Calculated properties

Calculations on a neutral Pt-on-Sc antisite (15-fold site) in Sc3PtC [Imma] (30-atom cell, from the pure elements) with HSE06 (remark: doubtful: it includes the strain energy of another functional's geometry) yield a formation energy of 0.01 eV. With r²SCAN, we obtain for a neutral P-on-B antisite (PB) in InBPAs [Pmm2] (32 atoms per supercell, pure elements as reference) a formation energy of 0.51 eV.